YZrO3 in C2, monoclinic | hybrid DFT (HSE06) | calculated least direct gap 1.24 eV | calculated band gap with spin-orbit coupling 1.20 eV